First-principles data

RPBE//r2SCAN+rVV10 predicts that the etch step *AlCl + *Cl → AlCl2(g) (the Al is an adatom, and takes Cl from the terrace) on NiAl(110) with 4.3 Cl per nm² on its terrace (0.92 nm² cell) (remark: not checked against measurements; a higher saddle may lie on the way; the open-shell product is less sure) has an overall activation barrier including product desorption (maximum energy increase from any state to a subsequent one) of 2.33 eV.